Calculated properties

Crystal; Symmetry; Case; Functional; Remark; Result
ZnSiSb2; I-42d; (110) surface, 8.5 Å film; hybrid DFT (HSE06); doubtful: it includes the strain energy of another functional's geometry; surface energy σ 0.6 J/m²
monoclinic Cd₅ZnS₆; Pm; neutral Cd interstitial, relative to the pure elements, supercell of 24 atoms; hybrid DFT (HSE06); doubtful: it includes the strain energy of another functional's geometry; energy of formation 3.3 eV
Au4In; C2/m; neutral Kr interstitial, 30-atom cell; HISS; -; density of states within about 0.4 eV of the Fermi energy 0.210 states/eV per atom
monoclinic Sn₆Te₃Se₂; C2/m; -; PET-OMAD-S (machine-learned potential); -; atomic volume 29 Å3/atom
RbScO2; -; (110) film, about 10 Å thick (on the ordered crystal's own axes), with K for the outermost Rb; HISS; -; calculated lowest direct band-gap energy E_dir 4.708 eV
tetragonal Ti₂WCu; P4/mmm; neutral vacant W site, 32-atom supercell; DFT (r2SCAN); doubtful: a label or description may not fit the structure that was computed; average outward breathing displacement of the defect's nearest neighbours -0.035 Å
(110)-oriented monoclinic Tl₂RuCl₂Br₄ surface; C2/m; 17.0-Å-thick slab; DFT (PBEsol); -; surface energy σ 0.1 J/m²
monoclinic Bi₃SbSe₆; P2₁/m; -; DFT (r2SCAN); doubtful: it includes the strain energy of another functional's geometry; enthalpy of formation -0.4 eV per atom